Computed values

formula, space group, theory, result
AgKSbSe3, "P2_1/m, No. 11", r²SCAN+rVV10, Vzz at the K nucleus -0.82 ×10²¹ V/m²; EFG asymmetry parameter η at the K site 0.29; magnitude of e²qQ/h at the K site 1.20 MHz; K NQR frequency ν_NQR (highest line) 0.607 MHz; Vzz at the Ag nucleus 2.04 ×10²¹ V/m²; EFG asymmetry parameter η at the Ag site 0.51
Ti-Rh compound TiRh, "Cmcm, No. 63", r2SCAN, ρλ along the worst axis 77.6 ×10⁻¹⁶ Ω m²
copper rhodium selenide (CuRhSe4), "C2/m, No. 12", HSE06, calculated energy gap 0.0 eV
iron chromium selenide (FeCr2Se4), "C2/m, No. 12", r2SCAN, net magnetic moment μ 0.0 Bohr magnetons per atom